Calculations on Ba3Zn3Ga2 (space group Cmcm) with r²SCAN yield a mean Bader basin volume (Ba) of 31.5 Å³, a mean Bader basin volume (Zn) of 28.0 Å³ and a mean Bader basin volume (Ga) of 27.1 Å³.
Calculations on Nb2ZnC (space group P6_3/mmc) with r²SCAN yield a unscreened plasma energy of free electrons of 2.47 eV, a lowest plasmon of 18.41 eV, a sunlight absorbed by an opaque piece of 45 %, a daylight through a 10 nm film of 26 %, a width of hyperbolic range of 0.00 eV and a mean interband ε2 from 800 to 2500 nm of 39.